Simulation summary

| compound | symmetry | method | result |
|---|---|---|---|
| YMg₉Zn₃ | C2/m, No. 12 | DFT (r2SCAN) | resistivity times mean free path along worst axis 22.7 ×10⁻¹⁶ Ω m² |
| Sc₂Rh₃O₈ | C2/m, No. 12 | DFT (r2SCAN) | resistivity times mean free path along worst axis 147 ×10⁻¹⁶ Ω m²; spin polarisation of current -92 % |
| Tb2MgPd2 | P4/mbm | DFT (r2SCAN) | resistivity times mean free path along worst axis 16.3 ×10⁻¹⁶ Ω m² |
| Ag₂BiSbSe₄ | I4̄m2, No. 119 | DFT (r2SCAN) | resistivity times mean free path along worst axis 563 ×10⁻¹⁶ Ω m² |
| Co5GaAl4 | P4/mmm | DFT (r2SCAN) | resistivity times mean free path along worst axis 27.1 ×10⁻¹⁶ Ω m² |
| ScNiB₄ | Pbam, No. 55 | DFT (r2SCAN) | resistivity times mean free path along worst axis 31.5 ×10⁻¹⁶ Ω m² |
| Sc₂ZrZn₂ | Cmcm, No. 63 | DFT (r2SCAN) | resistivity times mean free path along worst axis 40.8 ×10⁻¹⁶ Ω m²; spin polarisation of current 8 % |
| La₃AlGe₃ | Imm2, No. 44 | DFT (r2SCAN) | resistivity times mean free path along worst axis 55.9 ×10⁻¹⁶ Ω m²; spin polarisation of current 17 % |
| SrAg₂In₆ | P4/mmm, No. 123 | DFT (r2SCAN) | resistivity times mean free path along worst axis 32.7 ×10⁻¹⁶ Ω m² |
| ZrV₆Sn₆ | P6/mmm, No. 191 | DFT (r2SCAN) | resistivity times mean free path along worst axis 32.0 ×10⁻¹⁶ Ω m²; spin polarisation of current 0.0 % |
| CaMg₄Pd₂ | P4₂/mnm, No. 136 | DFT (r2SCAN) | resistivity times mean free path along worst axis 14.4 ×10⁻¹⁶ Ω m² |
| Cr5Rh6Ir | Immm | DFT (r2SCAN) | resistivity times mean free path along worst axis 15.0 ×10⁻¹⁶ Ω m² |